First-principles data

Within r2SCAN+rVV10, tetrakis(dimethylamido)hafnium adsorbed on TiN(111), with a full layer of F in the places of the next N (0.93 nm² cell) (remark: not checked against measurements) is found to have a molecular adsorption energy (negative if bound) of -0.71 eV. Within r2SCAN+rVV10, hydridodimethylaluminium adsorbed on pristine Ru(0001) (in-plane cell area 1.01 nm²) is found to have a molecular adsorption energy (negative if bound) of -2.99 eV. Tetrakis(dimethylamido)zirconium adsorbed on a full inhibitor layer of aniline (bound by aniline → C6H6N* + ½ H2; 2.7 per nm²), less one molecule per cell, on bare W(110) (1.48 nm² cell) was studied in rev-vdW-DF2//r2SCAN+rVV10 (remark: not checked against measurements; its electronic state is in doubt), where its molecular adsorption energy (negative if bound) equals -0.86 eV. Bis(ethylbenzene)molybdenum adsorbed on pristine amorphous HfO₂ (in-plane cell area 1.19 nm²) was studied in r2SCAN+rVV10 (remark: crowded by its periodic images; one patch of a glass that a learned potential made), where its molecular adsorption energy (negative if bound) equals -1.61 eV. Dimethylbis(methylcyclopentadienyl)hafnium adsorbed on native oxide of molybdenum, modeled as amorphous MoO₃ with 4.1 OH per nm² (in-plane cell area 1.46 nm²) was studied in rev-vdW-DF2//r2SCAN+rVV10 (remark: not checked against measurements; one patch of a glass that a learned potential made), where its molecular adsorption energy (negative if bound) equals -0.80 eV. Tricarbonyl(trimethylenemethane)ruthenium adsorbed on a full inhibitor layer of phenol (bound by phenol → C6H5O* + H*; 1.7 per nm²) on amorphous Si3N4 with 4.3 NH2 and 4.3 NH per nm² (1.16 nm² cell) was studied in HSE06-D3(BJ)//r2SCAN+rVV10 (remark: not checked against measurements; one patch of a glass that a learned potential made; the slab has a lower form), where its molecular adsorption energy (negative if bound) equals -0.84 eV. Within r2SCAN+rVV10, HfCl4 adsorbed on a full inhibitor layer of benzoic acid (bound by PhCOOH + OH* → C7H5O2* + H2O; 3.4 per nm²), less one molecule per cell, on non-crystalline SiO₂ with 4.1 surface OH groups per square nanometer (in-plane cell area 1.45 nm²) (remark: not checked against measurements; one patch of a glass that a learned potential made; the slab has a lower form) is found to have a molecular adsorption energy (negative if bound) of -1.61 eV. Tricarbonyl(trimethylenemethane)ruthenium adsorbed on a full inhibitor layer of butanethiol (bound by BuSH → C4H9S* + ½ H2; 5.9 per nm²) on pristine Cu(100) (in-plane cell area 1.01 nm²) was studied in optB88-vdW//r2SCAN+rVV10 (remark: not checked against measurements), where its molecular adsorption energy (negative if bound) equals -0.48 eV. Tricarbonyl(trimethylenemethane)ruthenium adsorbed on a full inhibitor layer of (dimethylamino)trimethylsilane (bound by SiMe3(NMe2) → SiC4H12N* + CH3*; 0.9 per nm²) on pristine amorphous Al₂O₃ (in-plane cell area 1.11 nm²) was studied in optB88-vdW//r2SCAN+rVV10 (remark: not checked against measurements; one patch of a glass that a learned potential made), where its molecular adsorption energy (negative if bound) equals -1.10 eV. Within optB88-vdW//r2SCAN+rVV10, H2 adsorbed on amorphous WO3 with 4.1 OH per nm² (a model of tungsten's native oxide), carrying the product of O-H* + Ru(dmbd)(CO)3 → O-Ru(CO)3(dmbd·H)* (in-plane cell area 1.46 nm²) (remark: not checked against measurements; one patch of a glass that a learned potential made) is found to have a molecular adsorption energy (negative if bound) of -0.16 eV. Within rev-vdW-DF2//r2SCAN+rVV10, MoO2Cl2 adsorbed on a full inhibitor layer of (dimethylamino)dimethyl(octyl)silane (bound by SiMe2(nOct)(NMe2) → SiC12H28N* + ½ H2; 2.6 per nm²), less one molecule per cell, on pristine Mo(110) (in-plane cell area 1.54 nm²) (remark: not checked against measurements; it binds more strongly between the inhibitors; the adsorbed precursor is ionized, so this holds only at about one per cell) is found to have a molecular adsorption energy (negative if bound) of -1.06 eV. Bis(cyclopentadienyl)ruthenium adsorbed on pristine Co(0001) (in-plane cell area 0.84 nm²) was studied in rev-vdW-DF2//r2SCAN+rVV10 (remark: this method missed its lab check on desorption; crowded by its periodic images; the adsorbed molecule has a nearly broken bond), where its molecular adsorption energy (negative if bound) equals -1.27 eV. Within r2SCAN+rVV10, HfCl4 adsorbed on a full inhibitor layer of acetylacetone (enol) (bound by Hacac + OH* → C5H7O2* + H2O; 2.8 per nm²), less one molecule per cell, on model native oxide of Cu: Cu₂O(100), bridging OH coverage 5.6 per nm² (in-plane cell area 1.43 nm²) (remark: not checked against measurements) is found to have a molecular adsorption energy (negative if bound) of -1.96 eV.